First-principles data

| formula | symmetry | system | functional | theoretical smallest direct gap [eV] |
|---|---|---|---|---|
| CsKS | F4̄3m | - | DFT (LDA) | 2.583 |
| MoCrO₆ | Amm2 | +0.75% (001) biaxial strain | hybrid DFT (HSE06) | 3.364 |
| In2AlSb3 | Imm2 | - | HSE06@PBE | 0.876 |
| In₃GaS₄ | Pm | - | HSE06@PBE | 1.666 |